compound, symmetry, case, functional, remark, result
monoclinic ordered Zr0.5Ti0.5Se2, #10, "Pt on the Ti site, 1/4 substitution", hybrid DFT (HSE06), doubtful: it includes the strain energy of another functional's geometry, substitution energy E_sub 2.89 eV
tetragonal intermetallic W2Ni5Pt, #115, two solute atoms far from each other, DFT-PBEsol, -, binding energy Eb of the defect pair (negative for attraction) 0.019 eV
orthorhombic Zr2CSi, #31, "(100) face, 9.6 Å thin film", DFT (r2SCAN), -, electron work function 3.33 eV
orthorhombic ordered Al0.25In0.75P, #64, -, DFT-PBEsol, -, average volume per atom 19.6 A^3/atom
rhombohedral intermetallic Mg4Pt2PdAu, #166, -, r2SCAN+SOC, -, DOS near EF (about ±0.2 eV) 0.358 states/eV per atom
tetragonal PbB2Se4, #97, "(100) face, 7.4 Å thin film", r2SCAN+rVV10, -, ionization energy 5.79 eV
orthorhombic intermetallic LiCaBi, #62, "(100) face, 7.7 Å thin film", HSE12s, -, calculated band gap 0.94 eV
tetragonal BaPtSi3 (barium platinum silicide), #107, "neutral Pt on the Si site (5-fold site), simulation box of 25 atoms", DFT (r2SCAN), -, DOS near EF (about ±0.4 eV) 0.301 states/eV per atom
Ru2PtAg, Cm, -, r2SCAN+D3(BJ), -, DOS near EF (about ±0.4 eV) 0.827 states/eV per atom
monoclinic intermetallic Ti4Co5Ir3, #6, -, hybrid DFT (HSE06), doubtful: it relaxed to a cell whose proportions differ from the given one's by over 8%, average volume per atom 12.8 A^3/atom
monoclinic CaP4 (calcium phosphide), #14, "(010) face, 7.7 Å thin film", DFT-PBEsol, -, E_vac − E_CBM 3.60 eV
orthorhombic GaIn4AsSb4, #44, "(010) face, 9.0 Å thin film", DFT (r2SCAN), -, surface formation energy 0.46 J/m2
monoclinic K2AgAuS2 (potassium silver gold sulfide), #12, "(010) face, 9.5 Å thin film", TASK, -, calculated minimum direct band gap 3.519 eV
La2YIn3Te6, C2/m, "neutral Te interstitial, 36-atom cell", DFT (LDA), -, calculated largest energy gap near the Fermi level 0.361 eV; calculated energy separation between the highest filled and lowest empty states 0.361 eV
intermetallic TiPdIn, -, "thin (10-10)-oriented layer, ~8 Å thick, outermost In replaced by Zn", hybrid DFT (HSE06), -, electron work function 4.73 eV
triclinic ordered ReSe0.5Te1.5, #2, "neutral interstitial Se, 36-atom host supercell, chemical potentials taken from the elemental phases", DFT (r2SCAN), doubtful: it includes the strain energy of another functional's geometry, E_form 1.98 eV
orthorhombic TaRbCs2S2Se2, #42, -, hybrid DFT (HSE06), -, calculated band gap 3.33 eV
NaI3O8, P-4, "P substituting for O (site 4 of 4), 6.25% P", hybrid DFT (HSE06), -, a 8.491 Å; cell length c 5.910 Å; average distance from the dopant site to its nearest neighbor 2.400 Å; relative change in mean atomic volume 7.152 %
Pt2B, P63/mmc, "(10-11) surface, 9.8 Å film", DFT-PBEsol, -, calculated band gap 0.00 eV
tetragonal La2Sb (lanthanum antimonide), #129, "(101) face, 8.2 Å thin film", HSE03, doubtful: it includes the strain energy of another functional's geometry, surface formation energy 0.93 J/m2
intermetallic Y3PtIn3Sn2, -, "thin (10-10)-oriented layer, ≈13-Å-thick layer, indices in the ordered crystal's lattice basis", hybrid DFT (HSE06), -, electron work function 3.58 eV
monoclinic Zn2HgCdTe3Se, #6, -, HSE12, -, calculated band gap 1.58 eV
tetragonal MnGe4Se5, #79, "(100) face, 8.7 Å thin film", DFT-PBEsol, -, E_vac − E_CBM 3.79 eV
orthorhombic intermetallic Ni5Ag3, #65, -, N12, -, average volume per atom 12.9 A^3/atom
2H-NbTe2, -, "neutral interstitial Te, Te-rich environment, 24 atoms per supercell", r2SCAN+rVV10, doubtful: it includes the strain energy of another functional's geometry, E_form 2.13 eV
tetragonal SrCuAs (strontium copper arsenide), #109, "Lu on the Sr site, 1/10 substitution", SevenNet-0 (machine-learned potential), -, substitution energy E_sub 0.04 eV
hexagonal La5Sn3Br (lanthanum tin bromide), #193, "neutral vacant Br site, simulation box of 36 atoms", DFT (LDA), -, DOS near EF (about ±0.4 eV) 0.883 states/eV per atom
orthorhombic ordered Hf0.5Ti1.5Ga, #26, -, DFT-PBEsol, -, compression modulus 127 GPa
triclinic In7N2P3As2, #1, "Si on the P site (site 1 of 3), 1/6 substitution", DFT (r2SCAN), -, calculated energy separation between the highest filled and lowest empty states 0.000 eV
orthorhombic CaLaSi2 (calcium lanthanum silicide), #63, "(001) face, 9.8 Å thin film", r2SCAN+D3(BJ), -, surface formation energy 1.22 J/m2
trigonal Al3GaN2P2, #156, "(11-20) face, 8.7 Å thin film", DFT (r2SCAN), -, surface formation energy 0.46 J/m2
orthorhombic ordered PbSe0.75Te0.25, #44, "(100) face, 15.5 Å thin film", hybrid DFT (HSE06), -, ionization energy 4.54 eV